Compound & Symmetry & System & Method & Remark & Result \\
\hline
PtTiO4 (100) & I4_1md, No. 109 & 9.7 Å thick film & PBEsol & - & surface energy 1.21 J/m^2 \\
Al2AsSb (010) & Pmc2_1, No. 26 & 14.4 Å thick film & LDA & - & IP 4.98 eV \\
Zn2Mg7Ca3 & R-3m, No. 166 & Ag atom occupying a Zn lattice site, 1 in every 8 substituted & PET-OMAD-S (machine-learned potential) & - & ΔE_sub -0.17 eV \\
PdTi4 (001) & I4/mmm, No. 139 & 8.5 Å thick film & PBEsol & - & workfunction 3.58 eV \\
Y5NiAu4 & P4/mmm & (110) surface, 9.9 Å film & LDA & - & workfunction 2.86 eV \\
Pd3AuSn & C2/c & - & r2SCAN & - & heat of formation -0.36 eV per atom \\
AgAuZrHf & P4mm, No. 99 & neutral Au-on-Zr antisite, calculated in a cell of 32 atoms & PBEsol & - & density of electronic states g(E) within roughly 0.4 eV on either side of the Fermi level 0.568 states/eV per atom \\
Ba2ScSbO6 & Fm-3m & Sn substituting for Sb, 1 in 4 & MACE-MPA-0 (machine-learned potential) & - & ΔE_sub 0.91 eV \\
SnMnSb2O8 (010) & Cmmm, No. 65 & 10.2 Å thick film & HSE06 & not the ground state & net spin moment 0.42 Bohr magnetons per atom \\
Al3Cu7Ag2 (010) & Imm2, No. 44 & 11.1 Å thick film & HISS & doubtful: it includes the strain energy of another functional's geometry & surface energy 1.62 J/m^2 \\
AlNbTi (11-20) & P6_3/mmc, No. 194 & 9.2 Å thick film & r2SCAN+rVV10 & doubtful: it includes the strain energy of another functional's geometry & surface energy 2.47 J/m^2 \\
AuNbS3 & P21/m & sheet, 1 layer & HSE06+D3 & - & theoretical band gap 0.83 eV \\